Calculated properties

At the r2SCAN+rVV10 level, Ho2NBr3 (C2/m) shows a field gradient Vzz (N) of 1.93 ×10²¹ V/m², a field gradient's asymmetry (N) of 0.26, a quadrupole coupling size (N) of 0.954 MHz and a highest NQR line (N) of 0.779 MHz. According to DFT-r2SCAN, YbPdAl (Pnma, no. 62) has a field gradient Vzz (Pd) of 9.43 ×10²¹ V/m², a field gradient's asymmetry (Pd) of 0.32, a quadrupole coupling size (Pd) of 151 MHz, a highest NQR line (Pd) of 44.3 MHz, a field gradient Vzz (Al) of -1.23 ×10²¹ V/m² and a field gradient's asymmetry (Al) of 0.03. At the DFT-r2SCAN level, SrCuCmS3 (Cmcm, no. 63) shows a field gradient Vzz (Sr) of 2.70 ×10²¹ V/m², a field gradient's asymmetry (Sr) of 1, a quadrupole coupling size (Sr) of 19.9 MHz, a highest NQR line (Sr) of 3.04 MHz, a field gradient Vzz (Cu) of -1.36 ×10²¹ V/m² and a field gradient's asymmetry (Cu) of 0.83. At the DFT-r2SCAN level, SrPtAl9 (P6_3/mmc, no. 194) shows a field gradient Vzz (Sr) of -1.96 ×10²¹ V/m², a field gradient's asymmetry (Sr) of 0.00, a quadrupole coupling size (Sr) of 14.4 MHz and a highest NQR line (Sr) of 2.41 MHz.